Computed values

Crystal  Space group  Case  Functional  Vibrational energy ħω of P in the fixed host (lowest of three modes) [meV]  Vibrational energy ħω of P in the fixed host (middle of three modes) [meV]  Vibrational energy ħω of P in the fixed host (highest of three modes) [meV]
orthorhombic rhodium silicide RhSi  Pnma, No. 62  phosphorus trapped by the silicon vacancy, P with 6 Rh and 2 Si neighbors  r²SCAN  35  40  43
hexagonal titanium aluminum carbide Ti2AlC  P6_3/mmc, No. 194  phosphorus trapped by the titanium vacancy, 5 Ti and 7 Al neighbouring P, after migration of one Al from its own sublattice to that of Ti  r²SCAN  10  19  30